Calculated properties

With r²SCAN molecular dynamics, we obtain for the recoil ejection of H from the surface of Ge(100)-(2×1), with one OH and one H on each dimer, and every OH on the same side of the row (kick along the outward normal to the H atom, which has 1 H-O bond to the surface and is outermost, 1.28 nm² cell at 0 K, one trajectory after a recoil of 5.664 eV) a force pulling the H back (at 1.72 fs) of 5.11 eV/Å, a force pulling the H back (at 3.96 fs) of 4.48 eV/Å, a force pulling the H back (at 8.47 fs) of 0.85 eV/Å, a force pulling the H back (at 14.99 fs) of 0.05 eV/Å and a force pulling the H back (at 22.67 fs) of 0.03 eV/Å.
Calculations on the recoil ejection of H from the surface of H-terminated Si₀.₅Ge₀.₅(100)-(2×1) (one H per dimer atom) after addition of 1.6 HCl per nm² (1.22 nm² slab at 0 K, H launched at 3.315 eV along the outward normal from 0.49 Å below the top atom, 1 bond to substrate Ge, single run) with r²SCAN molecular dynamics yield a force pulling the H back (at 2.26 fs) of 2.70 eV/Å, a force pulling the H back (at 5.29 fs) of 2.19 eV/Å, a force pulling the H back (at 9.86 fs) of 0.68 eV/Å and a force pulling the H back (at 16.39 fs) of 0.27 eV/Å.